First-principles data

S6 Sc1 Ta2 [C2/m, No. 12]
functional: r2SCAN+rVV10
average QTAIM atomic volume of Sc: 9.7 Å³
average QTAIM atomic volume of Ta: 12.1 Å³
average QTAIM atomic volume of S: 25.4 Å³

Ag3 O8 Pt1 Rh3 [C2/m, No. 12]
functional: DFT-r2SCAN
average QTAIM atomic volume of Ag: 22.1 Å³
average QTAIM atomic volume of Pt: 12.8 Å³
average QTAIM atomic volume of Rh: 12.0 Å³
average QTAIM atomic volume of O: 11.1 Å³

BaGe6 [Cmcm]
functional: DFT-r2SCAN
average QTAIM atomic volume of Ba: 26.6 Å³
average QTAIM atomic volume of Ge: 22.5 Å³

BaAu5In [R-3m]
functional: DFT-r2SCAN
average QTAIM atomic volume of Ba: 23.7 Å³
average QTAIM atomic volume of Au: 22.0 Å³
average QTAIM atomic volume of In: 20.2 Å³

S4 Sn1 Y6 [Cmcm, No. 63]
functional: DFT-r2SCAN
average QTAIM atomic volume of Y: 17.5 Å³
average QTAIM atomic volume of Sn: 43.8 Å³
average QTAIM atomic volume of S: 27.3 Å³

Br8 In3 K3 Zn1 [R-3m, No. 166]
functional: r2SCAN+rVV10
average QTAIM atomic volume of K: 21.8 Å³
average QTAIM atomic volume of Zn: 12.0 Å³
average QTAIM atomic volume of In: 32.5 Å³
average QTAIM atomic volume of Br: 39.8 Å³

As1 Bi1 Sr2 Zn1 [P2<sub>1</sub>/m, No. 11]
functional: r2SCAN+rVV10
average QTAIM atomic volume of Sr: 21.7 Å³
average QTAIM atomic volume of Zn: 22.2 Å³
average QTAIM atomic volume of Bi: 53.0 Å³
average QTAIM atomic volume of As: 39.0 Å³

MnRhSi [P-62m]
functional: DFT-r2SCAN
average QTAIM atomic volume of Mn: 11.0 Å³
average QTAIM atomic volume of Rh: 17.6 Å³
average QTAIM atomic volume of Si: 12.9 Å³

Hg4 N6 O19 Pb2 [Fd-3m, No. 227]
functional: DFT-r2SCAN
average QTAIM atomic volume of Pb: 21.3 Å³
average QTAIM atomic volume of Hg: 24.5 Å³
average QTAIM atomic volume of N: 5.7 Å³
average QTAIM atomic volume of O: 14.7 Å³

Al1 Au5 Cu2 [Pbam, No. 55]
functional: DFT-r2SCAN
average QTAIM atomic volume of Cu: 11.3 Å³
average QTAIM atomic volume of Au: 19.3 Å³
average QTAIM atomic volume of Al: 6.0 Å³

Au2 Ba1 Zn5 [Immm, No. 71]
functional: DFT-r2SCAN
average QTAIM atomic volume of Ba: 25.8 Å³
average QTAIM atomic volume of Au: 25.8 Å³
average QTAIM atomic volume of Zn: 16.6 Å³

C<sub>26</sub>H<sub>32</sub>N<sub>6</sub>NiO<sub>8</sub> [P-1, No. 2]
functional: r2SCAN+rVV10
average QTAIM atomic volume of N: 10.6 Å³
average QTAIM atomic volume of H: 5.0 Å³
average QTAIM atomic volume of Ni: 9.1 Å³
average QTAIM atomic volume of C: 10.3 Å³
average QTAIM atomic volume of O: 15.3 Å³

Al1 Ca2 Ge3 Ni4 [P-4m2, No. 115]
functional: DFT-r2SCAN
average QTAIM atomic volume of Ca: 12.9 Å³
average QTAIM atomic volume of Ni: 17.0 Å³
average QTAIM atomic volume of Al: 9.1 Å³
average QTAIM atomic volume of Ge: 19.3 Å³

Fr2 Mg2 S3 [C2/m, No. 12]
functional: r2SCAN+rVV10
average QTAIM atomic volume of Fr: 41.3 Å³
average QTAIM atomic volume of Mg: 6.3 Å³
average QTAIM atomic volume of S: 38.4 Å³

Pd5Pt6Au [Immm]
functional: DFT-r2SCAN
average QTAIM atomic volume of Pd: 13.9 Å³
average QTAIM atomic volume of Pt: 16.3 Å³
average QTAIM atomic volume of Au: 15.9 Å³

Br12 La7 Sb1 [R-3, No. 148]
functional: r2SCAN+rVV10
average QTAIM atomic volume of La: 24.5 Å³
average QTAIM atomic volume of Sb: 40.5 Å³
average QTAIM atomic volume of Br: 40.1 Å³

Y2AlSe [Cmcm]
functional: DFT-r2SCAN
average QTAIM atomic volume of Y: 17.6 Å³
average QTAIM atomic volume of Al: 30.6 Å³
average QTAIM atomic volume of Se: 32.8 Å³

Zr2RhGe [Pmc21]
functional: DFT-r2SCAN
average QTAIM atomic volume of Zr: 14.7 Å³
average QTAIM atomic volume of Rh: 23.2 Å³
average QTAIM atomic volume of Ge: 22.4 Å³

Au1 In1 Pd6 [P-6m2, No. 187]
functional: DFT-r2SCAN
average QTAIM atomic volume of Pd: 15.7 Å³
average QTAIM atomic volume of Au: 17.4 Å³
average QTAIM atomic volume of In: 14.5 Å³

Sb1 Zr5 [C2/m, No. 12]
functional: DFT-r2SCAN
average QTAIM atomic volume of Zr: 21.1 Å³
average QTAIM atomic volume of Sb: 30.8 Å³

Ce1 I6 Sc2 [C2/m, No. 12]
functional: r2SCAN+rVV10
average QTAIM atomic volume of Ce: 24.3 Å³
average QTAIM atomic volume of Sc: 13.5 Å³
average QTAIM atomic volume of I: 44.8 Å³

Cs1 F6 Ge1 K1 [P312, No. 149]
functional: DFT-r2SCAN
average QTAIM atomic volume of Cs: 38.4 Å³
average QTAIM atomic volume of K: 19.9 Å³
average QTAIM atomic volume of Ge: 5.5 Å³
average QTAIM atomic volume of F: 16.8 Å³

C<sub>14</sub>H<sub>16</sub>N<sub>8</sub>O<sub>4</sub>Pt [P-1, No. 2]
functional: r2SCAN+rVV10
average QTAIM atomic volume of Pt: 12.6 Å³
average QTAIM atomic volume of C: 9.9 Å³
average QTAIM atomic volume of O: 15.9 Å³
average QTAIM atomic volume of N: 13.8 Å³
average QTAIM atomic volume of H: 6.0 Å³

Fr3 Li1 Pb4 [Cmcm, No. 63]
functional: DFT-r2SCAN
average QTAIM atomic volume of Fr: 48.9 Å³
average QTAIM atomic volume of Li: 4.8 Å³
average QTAIM atomic volume of Pb: 51.7 Å³